With transition-state theory on rev-vdW-DF2//r2SCAN+rVV10, we obtain for the reaction C-H* + RuO4 → C-(RuO4·H)* at a full inhibitor layer of octylphosphonic acid (bound by OctPO3H2 + OH* → PC8H18O3* + H2O; 0.7 per nm²) on methyl-functionalized amorphous SiO2 (model of SiOCH) with 2.8 Si-CH3/nm² and 1.4 OH/nm² (surface cell area 1.45 nm², p = 10 Pa) (remark: not checked against measurements; an unconfirmed saddle; one patch of a glass that a learned potential made; the slab may have a lower form; with estimated vibrations) a log10(k/s⁻¹) from the adsorbed state at 250 °C of 1.8.